| compound | space group | theory | formation energy from the elements [eV per atom] |
|---|---|---|---|
| PtSnS | Pmn2<sub>1</sub>, #31 | r2SCANh | -0.7 |
| Na<sub>4</sub>O(O<sub>2</sub>) | C2/m, #12 | r2SCAN+rVV10 | -1.3 |
| LaNi2Al3 | P6/mmm | DFT (r2SCAN) | -0.6 |
| BaMo<sub>3</sub>Se<sub>3</sub> | P6<sub>3</sub>/m, #176 | r2SCAN+rVV10 | -1.0 |
| ThPtGa | P-62m, #189 | DFT (r2SCAN) | -1.1 |
| (NF3)(BrF5) | P21/m | r2SCAN+D4 | -0.8 |
| Th<sub>3</sub>CoAl<sub>3</sub>Si<sub>2</sub> | P-62m, #189 | DFT (r2SCAN) | -0.6 |
| NH<sub>4</sub>Ga(HPO<sub>3</sub>)<sub>2</sub> | P6<sub>3</sub>, #173 | DFT (r2SCAN) | -1.4 |